| crystal | symmetry | functional | result |
|---|---|---|---|
| RbAcVS4 | P21/m | r2SCAN+rVV10 | electric field gradient Vzz at Rb 1.54 ×10²¹ V/m²; quadrupole asymmetry parameter for rubidium 0.12; Rb quadrupolar coupling constant CQ (absolute value) 4.96 MHz; Rb NQR frequency ν_NQR (highest line) 2.49 MHz; electric field gradient Vzz at Ac 18.7 ×10²¹ V/m²; quadrupole asymmetry parameter for actinium 0.54 |
| AuInGa | P4/nmm | r2SCAN meta-GGA | width of the hyperbolic region 0.00 eV; mean imaginary part of the interband dielectric function from 800 to 2500 nm 40 |
| CaCu2Ga3 | P6/mmm | r2SCAN meta-GGA | bare intraband plasma frequency ħω_p 6.19 eV; minimum unscreened ħω_p over polarizations 6.10 eV; lowest plasmon frequency 13.89 eV; −Re(ε)/Im(ε) at a wavelength of 633 nm 0.95; solar absorptance of an opaque sample 33 %; visible light transmission (VLT) through a 10 nm film 31 % |
| Mn2Fe3Zn | P4/mmm | r2SCAN meta-GGA | L* 82; a* value 0.00; yellowness (b*) 3; C* 3 |